With PET-OMat-S (machine-learned potential), we obtain for Fe5Ir4 (I4/mmm) (remark: not the ground state) a bulk elastic modulus of 119 GPa.

With PBEsol, we obtain for YPd2Al (P63/mmc) a bulk elastic modulus of 116 GPa.

Calculations on Ba4SiCl4 (C2/m) with PET-MAD-S 1.6 (machine-learned potential) yield a bulk elastic modulus of 18 GPa.

Calculations on Ti2FeCu (P4/mmm) with MACE-MPA-0 (machine-learned potential) yield a bulk elastic modulus of 130 GPa.

With PBEsol, we obtain for In2GaAl2As5 (I-4m2) a bulk elastic modulus of 64 GPa.

With SG4, we obtain for AgLi2IrH6 (P-3m1) a bulk elastic modulus of 36 GPa.

Calculations on NbCoSi (R-3m) with PBEsol yield a bulk elastic modulus of 187 GPa.

With PET-OMat-S (machine-learned potential), we obtain for Zr2C (P-3m1) a bulk elastic modulus of 128 GPa.

Calculations on Be3HgTe4 (P-43m) with SevenNet-0 (machine-learned potential) yield a bulk elastic modulus of 51 GPa.

With PET-OMAD-S (machine-learned potential), we obtain for MgPb4SSe4 (I4/m) a bulk elastic modulus of 50 GPa.

Calculations on CdMg2S2Se (R3m) with PBEsol yield a bulk elastic modulus of 55 GPa.

With PET-OMat-S (machine-learned potential), we obtain for NaSbTe2 (P1) (P1 ordering, 58% unlike pairs) a bulk elastic modulus of 17 GPa.

Calculations on Ba2VO4 (I4/mmm) with r2SCAN yield a bulk elastic modulus of 98 GPa.

Calculations on MoZn5 (P-62m) with PBEsol yield a bulk elastic modulus of 124 GPa.

Calculations on MoMnIrGe (F-43m) with PBEsol (remark: doubtful) yield a bulk elastic modulus of 248 GPa.

Calculations on Co5Al (P-62m) with PBEsol yield a bulk elastic modulus of 213 GPa.